{"formula": "MgBi2 intermetallic", "sg": "I4122, tetragonal", "xc": "hybrid DFT (HSE06)", "calculated minimum direct band gap [eV]": 0.650}
{"formula": "beta-molybdenum digermanide", "case": "-0.8% uniaxial strain along [001]", "xc": "DFT (r2SCAN)", "remark": "without LO-TO splitting", "top zone-centre optical mode [cm⁻¹]": 271}
{"formula": "strontium magnesium fluoride (SrMg2F6)", "sg": "P-31m, trigonal", "xc": "PET-MAD-S 1.6+D3(BJ) (machine-learned potential)", "cell volume per atom [A^3/atom]": 13.5}
{"formula": "titanium disilicide", "sg": "P21/m, monoclinic", "xc": "hybrid DFT (HSE06)", "calculated E_g [eV]": 0.00, "measured": "TiSi2 (face-centred orthorhombic, Fddd): band gap 0 eV (a metal, no gap)"}
{"formula": "BaPdZnGa intermetallic", "sg": "Cm, monoclinic", "xc": "DFT (r2SCAN)", "cell volume per atom [A^3/atom]": 24.6}
{"formula": "ordered W0.5Mo0.5Si0.5Ge1.5", "sg": "Cm, monoclinic", "xc": "HSEsol", "cell volume per atom [A^3/atom]": 14.2}
{"formula": "SnPbSi2O8", "sg": "Cmm2", "xc": "DFT (r2SCAN)", "ΔE_f [eV atom⁻¹]": -1.99}
{"formula": "HfRuCoAl intermetallic", "sg": "F-43m, cubic", "xc": "DFT (r2SCAN)", "Hill-averaged Poisson ratio": 0.256, "polycrystalline P-wave velocity [km/s]": 5.851, "polycrystalline shear wave velocity [km/s]": 3.352, "θ_D from the mean sound velocity [K]": 457.6}
{"formula": "MnRhPtAu intermetallic", "sg": "Pmmm, orthorhombic", "xc": "PET-OMat-S (machine-learned potential)", "θ_D from the mean sound velocity [K]": 284.1}
{"formula": "silicon monotelluride", "sg": "Cmc21, orthorhombic", "case": "-3% biaxial strain in the (010) plane", "xc": "GW (G0W0 from r²SCAN)", "calculated E_g [eV]": 1.03, "measured": "unstrained SiTe (amorphous): optical gap 1.24 eV (mobility edge to mobility edge transition, pump-probe reflectivity)"}
{"formula": "HgGa2SeTe3", "sg": "P1, triclinic", "xc": "hybrid DFT (HSE06)", "calculated E_g [eV]": 1.50}
{"formula": "AuSbSn", "sg": "P4/nmm", "xc": "hybrid DFT (HSE06)", "calculated E_g [eV]": 0.00}
{"formula": "Ni3SbSn2", "sg": "P6/mmm, hexagonal", "xc": "HISS", "calculated E_g [eV]": 0.00}
{"formula": "WPt2Cu", "sg": "P4/mmm", "xc": "DFT (PBEsol)", "C13 [GPa]": 205.2, "C33 [GPa]": 332.9, "C44 [GPa]": 146.2, "Hill-averaged Poisson ratio": 0.299, "polycrystalline P-wave velocity [km/s]": 4.730, "polycrystalline shear wave velocity [km/s]": 2.534}
{"formula": "AgCu", "sg": "P63/mmc", "xc": "DFT (r2SCAN)", "lowest ω_opt(Γ) (< 0 if imaginary) [cm⁻¹]": 88.29}
{"formula": "Ta2WTi3 intermetallic", "sg": "Amm2, orthorhombic", "xc": "DFT (PBEsol)", "room-temperature resistivity [μΩ cm]": 46.5}
{"formula": "Li2ZnSi", "sg": "F-43m", "xc": "DFT (r2SCAN)", "calculated density [g/cc]": 3.299, "average distance from each atom to its closest neighbor [Å]": 2.599, "lattice parameter a [Å]": 6.001, "mean Zn-site bond distance (CN = 8) [Å]": 2.599}
{"formula": "Zr2RuZn", "sg": "P4/mmm", "xc": "AM05", "remark": "doubtful", "avg. Fermi velocity v_F [10⁵ m/s]": 3.482}
{"formula": "germanium diselenide", "sg": "I41/amd, tetragonal", "xc": "HISS", "cell volume per atom [A^3/atom]": 21.2}
{"formula": "HfRe3S6Te2", "sg": "P3m1", "xc": "r²SCAN+D3(BJ)", "density of states within about 0.4 eV of the Fermi energy [states/eV per atom]": 0.670}
{"formula": "thortveitite-type indium disilicate", "case": "+2% uniaxial strain along [001]", "xc": "vdW-DF-cx", "lowest ω_opt(Γ) (< 0 if imaginary) [cm⁻¹]": 100.2}
{"formula": "MoRh2Al3 intermetallic", "sg": "P4/mmm, tetragonal", "xc": "hybrid DFT (HSE06)", "density of states within about 0.2 eV of the Fermi energy [states/eV per atom]": 0.390}
{"formula": "Ba5OSe4", "sg": "Immm, orthorhombic", "xc": "DFT (r2SCAN)", "lowest ω_opt(Γ) (< 0 if imaginary) [cm⁻¹]": -120.7, "average ε_∞": 4.730, "direction-averaged n(0)": 2.175}
{"formula": "aluminum gallium germanide (AlGa2Ge)", "sg": "P4/mmm, tetragonal", "xc": "DFT-LDA", "remark": "doubtful", "avg. Fermi velocity v_F [10⁵ m/s]": 11.26}